With r²SCAN, we obtain for the scandium gallium oxide Sc3GaO (C2/c, no. 15) a bulk modulus of 90 GPa.